Simulation summary

r2SCAN+rVV10//rev-vdW-DF2 run on reaction SiHCl3* → SiCl3* + H* on Si-terminated PtSi(011) (axes b < a < c) precovered with 3.8 CH2CHCH2 per nm², supercell area of 1.58 nm² (remark: the same calculation in rev-vdW-DF2 missed its lab check on clean surfaces' barriers; the barrier may be too high, as the path starts above the reactants' lowest state) finished: energy barrier for the surface reaction from the adsorbed initial state = 1.09 eV, transition-state level on the energy profile, with the gas-phase reactant as zero = 0.62 eV
RPBE//rev-vdW-DF2 run on reaction Ir(C2H4)2(Cp)* → Ir(C2H4)2* + (Cp)* on Ir(111) precovered with 1.9 (Cp) per nm², supercell area of 1.61 nm² (remark: the layer has a lower arrangement that the search missed; the path may rise further; only an estimate, as no saddle converged; the reactant is unbound in this method, so this means little) finished: energy barrier for the surface reaction from the adsorbed initial state = 1.66 eV
RPBE//rev-vdW-DF2 run on elementary step CH3OH* → CH2OH* + H* on CO-covered Rh(211) with 9.4 preadsorbed CO per nm², supercell area of 1.07 nm² (remark: the barrier may be far too high, as the path may not begin at the reactant's lowest pose; the reactant is unbound in this method, so this means little) finished: energy barrier for the surface reaction from the adsorbed initial state = 1.10 eV
r2SCAN+rVV10//rev-vdW-DF2 run on reaction Ru(dmpd)2* → Ru(CH3C(CH)CHC(CH2)CH3)(dmpd)* + H* on Ru(0001) precovered with 1.3 dmpd per nm², 1.59 nm² cell, dmpd: 2,4-dimethylpentadienyl (remark: the same calculation in rev-vdW-DF2 missed its lab check on clean surfaces' barriers) finished: energy barrier for the surface reaction from the adsorbed initial state = 0.31 eV, transition-state energy relative to that on the clean surface, both referenced to the gas phase = 0.66 eV
RPBE//rev-vdW-DF2 run on the reaction Si3H8* → SiH3SiH2SiH2* + H* on Co/Si-terminated CoSi(100) precovered with 3.2 Me-amd per nm², 1.56 nm² cell, Me-amd: N,N'-dimethylacetamidinate (remark: it may split as it lands; the layer has a lower arrangement that the search missed; the reactant is unbound in this method, so this means little) finished: energy barrier for the surface reaction from the adsorbed initial state = 0.55 eV
rev-vdW-DF2 run on surface decomposition of MoO(OH)Br2* to MoO2Br2* + H* on the Si termination of Mo5Si3(110) (remark: this method missed its lab check; the barrier may be too low, as DFT didn't follow the whole path) finished: energy barrier for the surface reaction from the adsorbed initial state = 1.32 eV
rev-vdW-DF2 run on Si3H8* → SiH3SiHSiH3* + H* step on Ni/Si-terminated NiSi(111) carrying 1.3 preadsorbed N,N'-diisopropylacetamidinate (iPr-amd) ligands per nm², 1.54 nm² cell, iPr-amd: N,N'-diisopropylacetamidinate (remark: this method missed its lab check on clean surfaces' barriers; an adsorbed state may be short-lived; only a state on top of the layer, and a chemisorbed one may have been missed; it may split as it lands; a lower path, on which other bonds change too, may exist) finished: energy barrier for the surface reaction from the adsorbed initial state = 0.46 eV
optB88-vdW//rev-vdW-DF2 run on elementary step N2H4* → NH2NH* + H* on CO-covered Mo(110) with 7.1 preadsorbed CO per nm², supercell area of 1.12 nm² (remark: the same calculation in rev-vdW-DF2 missed its lab check on clean surfaces' barriers) finished: energy barrier for the surface reaction from the adsorbed initial state = 1.03 eV, activation barrier for the back reaction starting from separately adsorbed products = 1.79 eV, transition-state energy relative to that on the clean surface, both referenced to the gas phase = -0.22 eV
RPBE//rev-vdW-DF2 run on CH3C(C)CH* → CH3CC* + CH* on the Al/Cu-terminated θ-CuAl2(101) surface finished: energy barrier for the surface reaction from the adsorbed initial state = 1.65 eV
r2SCAN+rVV10//rev-vdW-DF2 run on SiCl4* dissociation to SiCl3* + Cl* over Si-precovered, Si-terminated tetragonal MoSi2(112) (16.9 adatoms/nm²), supercell area of 1.24 nm² (remark: the same calculation in rev-vdW-DF2 missed its lab check on clean surfaces' barriers; the surface itself rearranges; the layer rearranges into a lower form than its reference; the layer has a lower arrangement that the search missed; counts from the reactant's rearranged layer; DFT didn't follow the whole path) finished: energy barrier for the surface reaction from the adsorbed initial state = 0.47 eV
RPBE//rev-vdW-DF2 run on Hf(NH3)F4* → Hf(NH3)F3* + F* on Hf/N-terminated HfN(100) finished: energy barrier for the surface reaction from the adsorbed initial state = 1.25 eV
RPBE//rev-vdW-DF2 run on transfer of one C atom from CHC* to the Si/Ti-terminated C54-TiSi2(131) surface (axes a < b < c) to give CH* and C* finished: energy barrier for the surface reaction from the adsorbed initial state = 1.37 eV
rev-vdW-DF2 run on the reaction CH3CHCH2* → CH3CHCH* + H* on Si-terminated CoSi2(111) precovered with 16.1 Si per nm², 1.12 nm² cell (remark: this method missed its lab check on clean surfaces' barriers; the barrier may be too high, as the path starts above the reactants' lowest state) finished: energy barrier for the surface reaction from the adsorbed initial state = 1.67 eV, activation barrier for the back reaction starting from separately adsorbed products = 1.34 eV, transition-state level on the energy profile, with the gas-phase reactant as zero = 0.43 eV, transition-state energy relative to that on the clean surface, both referenced to the gas phase = 0.40 eV
RPBE//rev-vdW-DF2 run on surface reaction CH3CC_ads → CH2CC_ads + H_ads on RuAl(110), Al/Ru termination finished: energy barrier for the surface reaction from the adsorbed initial state = 0.82 eV
optB88-vdW//rev-vdW-DF2 run on the reaction cyclo[C(CH2CH3)CH2CH2CH2CH2]* → cyclo[C(CH2CH3)CH2CH2CH2CH]* + H* on Al-terminated Ni2Al3(10-11) (remark: the same calculation in rev-vdW-DF2 missed its lab check) finished: energy barrier for the surface reaction from the adsorbed initial state = 1.06 eV
rev-vdW-DF2 run on the reaction Si(CH3)3(OC(CH3)(CHC(CH3)(O)))* → Si(CH3)2(OC(CH3)(CHC(CH3)(O)))* + CH3* on Co(0001) (remark: this method missed its lab check; DFT didn't follow the whole path) finished: energy barrier for the surface reaction from the adsorbed initial state = 1.19 eV, transition-state level on the energy profile, with the gas-phase reactant as zero = -0.74 eV